Calculated properties

MgNb6O16 (space group P1), wavelength: 589 | HSE06 | 589 nm refractive index calculated with the HSE06 hybrid functional: 2.27 | optical birefringence at a wavelength of 589 nm based on the HSE06 electronic structure: 0.195
ordered Cu2MgHf0.5Ti0.5O4 (space group C2), wavelength: 589 | HSE06 | 589 nm refractive index calculated with the HSE06 hybrid functional: 2.25 | optical birefringence at a wavelength of 589 nm based on the HSE06 electronic structure: 0.170
ScGaO3 (space group P6_3cm), wavelength: 589 | HSE06 | 589 nm refractive index calculated with the HSE06 hybrid functional: 1.94 | optical birefringence at a wavelength of 589 nm based on the HSE06 electronic structure: 0.018